Computed values

Formula & Space group & Case & Theory & Remark & Result \\
\hline
gas-phase reaction Ir(allyl)(CO)3 → Ir(CO)3 + allyl & - & - & a collision-limit estimate on CCSD(T)//PBE0-D3(BJ) & not checked against measurements; the program warned about an electronic state & upper limit of log10 k∞ (k∞ in s⁻¹) at 400 °C -1.1 \\
TiN(111) surface with a complete O layer in place of the next N layer and H on a third of the O atoms & - & band of the symmetric Mo-O stretch of O bonded to Mo (one mode per cell) at the reacting site after the step O-H* + MoO2Cl2 → O-MoO2Cl* + HCl, cell covering 0.9 square nanometres & rev-vdW-DF2 & such values missed their lab check in r2SCAN+rVV10; an idealized termination; the product may have lower forms & ω_harm 937 cm-1 \\
alpha-Al2O3 & R-3c & Hf on Al's site next to a vacancy of Al, charge -1, spin 1/2, about C1 symmetry, nucleus: Al with 6 O at 1.84 to 1.99 Å, 1.99 Å from the atom with the most spin & r²SCAN on HSE06 geometries & the isotropic part lacks core polarization & ²⁷Al isotropic hyperfine coupling constant -11.9 MHz; ²⁷Al anisotropic hyperfine constant b (A∥ = a + 2b) 0.71 MHz \\
monoclinic HfO2 & P21/c & S on O's site next to interstitial Cu, charge +1, on the O site with 3 Hf at 2.04 to 2.14 Å, atom: Hf with 6 O at 2.06 to 2.31 Å, 1 S at 2.43 Å and 1 Cu at 2.66 Å, 2.4 Å from the defect & PBEsol ΔSCF on r²SCAN geometries & such values missed their lab check, which had only other elements; the frozen core may make Hf's shifts 10 to 20% too large & Hf 4f core-level shift relative to the perfect crystal -0.09 eV \\
α-cristobalite SiO2(101) surface with 4.9 single silanol groups per nm² & - & band of the bend of CH bonded to two C and Ru (the 8th highest in wavenumber of 8 such; 2 modes per cell) at the reacting site after the step Ru(chd)(CO)3 → Ru(chd)(CO)2* + CO (chd = 1,3-cyclohexadiene), cell covering 1.6 square nanometres & r²SCAN+rVV10 & such values missed their lab check in r2SCAN+rVV10; the product may have lower forms & lower end of the band's harmonic frequency range 841 cm-1; maximum harmonic wavenumber among the band's modes 855 cm-1 \\
adsorbed Mg monomer at a type-B step (triangular microfacet) on Rh(111) & - & - & transition-state theory on RPBE with PBEsol's prefactor & the same calculation in r2SCAN+rVV10 missed its lab check on barriers; the prefactor is assumed, and may be tenfold off & rate constant k(25 °C) per path for descent of the step by the exchange mechanism 29 s⁻¹; rate constant k(100 °C) per path for descent of the step by the exchange mechanism 4600 s⁻¹; rate constant k(250 °C) per path for descent of the step by the exchange mechanism 1.5e+06 s⁻¹; rate constant k(400 °C) per path for descent of the step by the exchange mechanism 3.7e+07 s⁻¹ \\
(001)-oriented polar orthorhombic HfO2 (space group Pca2_1) between short-circuited titanium-terminated TiN(111) electrodes & - & tFE = 8 cation layers, B1-TiN strained to the FE lattice, abrupt monodomain model, P vs. cubic fluorite & r²SCAN+rVV10 & not checked against measurements & electric field in the film perpendicular to the interfaces (positive in the polarisation direction) 0.7 MV/cm \\
reaction Al(CH3)F* → AlF* + CH3* on Al-terminated D0₂₃-ZrAl3(110) & - & - & r²SCAN+rVV10//rev-vdW-DF2 & the same calculation in rev-vdW-DF2 missed its lab check; the top lies below the separated reactants or products & Ea from the adsorbed reactant 0.54 eV \\
GaN (gallium nitride) & - & Fe-on-Ga substitution paired with a Ge-on-Ga substitution, total spin moment of 5 μB in the +1 charge state and 4 μB in the 0 charge state & HISS & such values missed their lab check & emission FWHM at 0 K for electron capture in charge state +1 0.49 eV; full width at half maximum of the emission band at 0 K for hole capture at charge 0 0.50 eV \\
a regular Si atom (as a self-trapping site) near the interface of amorphous HfO2 on amorphous SiO2 & - & 2.9 Å into the amorphous SiO2 from interface 1, at a site bonded to 4 O & hybrid DFT (HSE06) & one site in one model; shallow levels aren't counted & Fermi-level-independent charge state in the band gap of amorphous HfO2 0.00 e \\
(100) surface of molybdenum, initially bare, with 10.1 fluorine atoms added per square nanometer & - & recoil ejection of F from the surface, topmost F, bonded to 2 Mo atoms of the slab, initial velocity along the outward normal, 0.79 nm² supercell, T = 0 K & r²SCAN+rVV10 on r²SCAN geometries & the same calculation in r2SCAN missed its lab check on differences between elements' cohesive energies & energy to remove a neutral F atom to infinity without relaxation 5.56 eV \\
dissociation of adsorbed SiF2N(CH3)2 into adsorbed N(CH3)2 and SiF2 on Ni/Si-terminated NiSi(010) (lattice parameters b < a < c) & - & - & optB88-vdW//rev-vdW-DF2 & the same calculation in rev-vdW-DF2 missed its lab check & Ea from the adsorbed reactant 0.66 eV \\
zinc-doped tetragonal Hf0.5Zr0.5O2 (space group P42/nmc) with Zn on 3.12% of its cation sites and compensating vacancies on 1.56% of its O sites & - & -2% biaxial strain relative to the polar phase's (111) plane, lowest-energy orientation for this phase, one Zr16Hf15ZnO63 SQS cell & DFT (LDA) & the same calculation in r2SCAN+rVV10 missed its lab check; the tetragonal cell is distorted, and is tetragonal only on average & energy referenced to the polar Pca21 film 3.6 meV per formula unit \\
H-terminated Si(110) (apart from the reaction site) & - & band of the bend of SiH bonded to Ge and two Si (2 modes per cell) beside the reacting site before the step SiH3CH3(g) → SiH2CH3* + H* (at two bonded surface atoms (bare Ge and bare Ge)), cell covering 1.3 square nanometres & r²SCAN+rVV10 & not checked against measurements & IR band intensity per simulation cell (electric field along the surface normal) 1.3 km/mol \\
the reaction AlH3(N(CH3)3)* → AlH2(N(CH3)3)* + H* on Al/Ni-terminated NiAl(110) precovered with 2.1 PF3 per nm² & - & 0.94 nm² cell & RPBE//rev-vdW-DF2 & - & Ea from the adsorbed reactant 0.14 eV; apparent activation energy relative to the gas-phase reactant -0.83 eV; coverage-induced shift of the transition-state energy from its clean-surface value, both relative to the gas phase 0.12 eV \\
hydroxylated wurtzite ZnO(0001), with 5.6 bridging OH per nm² & - & reaction O-In(NMe2)2* + H2O → O-In(NMe2)(OH)* + HNMe2 (co-reactant's ligand exchange; following O-H* + In(NMe2)3 → O-In(NMe2)2* + HNMe2; the grafted In is bonded to one O and one OH of the surface), 1.08 nm² cell & r²SCAN+rVV10 & not checked against measurements; the polar slab has an unscreened field; the reference surface relaxed to a lower form & reactant adsorption energy (negative if bound) -1.24 eV; overall reaction energy, from separated reactants to separated products 0.03 eV; energy change from the separated reactants to the separated products, at the energetically preferred site found -0.39 eV; reaction energy to the adsorbed product state, referenced to the separated reactants, before desorption -1.33 eV; ΔE_des of the gaseous product 1.36 eV \\
single Zr atom on freestanding 1T-ZrS2 monolayer with two S vacancies at nearest sites on opposite faces & - & adsorbed state, relaxed & r²SCAN+rVV10 & - & q_Bader(Zr) 1.24 e; Hirshfeld atomic spin moment, Zr 0.08 μ_B; N↑ − N↓ 2 μ_B; minimum Zr–S separation 2.42 Å; minimum Zr-Zr distance 3.04 Å \\
β-gallium oxide & C2/m, #12 & Ir-on-Ga substitution, q = +1, S = 1/2, 6-fold coordinated Ga site with a mean O–Ga distance of 2.00 Å, approximate Cs symmetry & PBEsol on HSE06 geometries & - & total spin population on the Ga atoms 0.01 electrons; total spin population on the Ir atoms 0.60 electrons; total spin population on the O atoms 0.39 electrons \\
H interstitial near the o-Hf0.5Zr0.5O2(100)/a-Al2O3 interface & - & 5.4 Å into the amorphous Al2O3 from interface 2, bonded to 1 O at charge +1, bonded to 2 Al at charge -1, Fermi level at the VBM of orthorhombic Hf0.5Zr0.5O2, against H2 molecules & HISS & one site in one model; not checked against measurements & defect formation energy in charge state +1 -3.60 eV; defect formation energy in charge state 0 2.67 eV \\
WC (tungsten carbide) & P-6m2, #187 & Zn-on-C substitution & RPBE on r²SCAN geometries & not checked against measurements & heat of solution of zinc (references: bulk Zn, diamond-phase carbon) 6.76 eV \\
intermediate minimum on the potential energy surface for the gas-phase ligand exchange W(CH3)F5 + Al(CH3)3 → W(CH3)2F4 + Al(CH3)2F & - & spin singlet, original and newly formed bonds coexisting & PBE0-D3(BJ)//ωB97X-D3(BJ) & not checked against measurements & enthalpy relative to the separated reactants at 298 K -81.3 kJ mol⁻¹ \\
monoclinic ZrO2 & P21/c & Ga on Zr's site next to Hf on Zr's site, charge 0, spin 1/2, about C1 symmetry, nucleus: O with 3 Zr at 2.05 to 2.21 Å, 2.72 Å from the atom with the most spin & r²SCAN on HSE06 geometries & a lower, rearranged state exists; in a test radical the isotropic part was over 25% off the all-electron value & ¹⁷O isotropic hyperfine coupling constant -13.7 MHz; anisotropic part b of the ¹⁷O hyperfine interaction (A∥ = a_iso + 2b) -11.2 MHz \\
the gas-phase abstraction ZrF4 + SiCl3 → ZrF3 + SiCl3F & - & - & transition-state theory with Eckart tunneling on r²SCAN-D4//ωB97X-D3(BJ) & not checked against measurements & log10 k at 100 °C (high-pressure limit, k in cm³ molecule⁻¹ s⁻¹) -17.8; log10 k at 200 °C (high-pressure limit, k in cm³ molecule⁻¹ s⁻¹) -17.1; log10 k at 300 °C (high-pressure limit, k in cm³ molecule⁻¹ s⁻¹) -16.6; log10 k at 400 °C (high-pressure limit, k in cm³ molecule⁻¹ s⁻¹) -16.3 \\
TiSi2 (titanium disilicide) & P6222, #180 & C40-type structure, fully relaxed shear deformation in the (0001)[-12-10] system & DFT (r2SCAN) & - & min. optical phonon freq. (Γ point, 17.5% shear strain, imaginary if < 0) 4.17 THz; min. optical phonon freq. (Γ point, 24.5% shear strain, imaginary if < 0) 3.44 THz \\